Calculated properties

## splitting of chemisorbed CH3C(CH2)NH into adsorbed CH3C(CH2)N and a hydrogen adatom on Si-terminated NiSi2(111)
harmonic transition-state theory on optB88-vdW//rev-vdW-DF2 results
remark: the same calculation in rev-vdW-DF2 missed its lab check on barriers
log10(k_1/s⁻¹), forward step, T = 200 °C: 1.1
log10(k_1/s⁻¹), forward step, T = 300 °C: 3.2
log10(k_1/s⁻¹), forward step, T = 400 °C: 4.6
log10 of the backward rate constant in site⁻¹ s⁻¹ at 300 °C and unit coverages: 3.6

## rutile TiO2/GeO2 (101) superlattice, alternating 1 and 1 cation layers, stress-free, space group P21/c
DD-PBE0 on r²SCAN+rVV10 geometries results
remark: not checked against measurements
computed bandgap energy: 3.12 eV

## the fcc Ir(111) / 1 atomic plane of hcp Ti(0001) / fcc Ir(111) junction, listed from the bottom up, matched at 16:13:16 surface cells, strained by up to 1.8%, each crystal's close-packed rows turned from the last one's by 14° then 14°, the two leads twinned
r²SCAN + Landauer transport results
remark: this method missed its lab check on sharp joins of pure metals; an idealized interface; a layer is distorted or partly rebuilt
RA product: 0.989 fΩ m²
1 − T̄ (T̄ = mean electron transmission probability): 65.2 %
G/A (Landauer): 0.6598 ×10¹⁵ S/m²

## a-SiO2 with OH:Si = 1:6 (Si36O75H6 cell), reaction Si-O + HF → Si-F + H-O of one molecule with one Si-O bond, site selected as typical, Si–O distance 1.62 Å, first shell of 4 O for the attacked Si and 2 Si for the leaving O, Si–O–Si = 131°
r²SCAN+rVV10 results
remark: the glass is a bond-switching model
zero-point energy correction to the pre-reaction complex energy (relative to the free gas and the empty glass): 0.09 eV